Calculated properties

1. Zr4FeAg (space group P4/mcc, #124): r²SCAN (remark: metallic, and in good metals electrons carry most of the heat) bulk over shear modulus 4.50, longitudinal sound speed 4.24 km/s, transverse sound speed 1.75 km/s, mean sound speed 1.98 km/s, Debye temperature 217 K, minimum lattice thermal conductivity 0.58 W/(m K)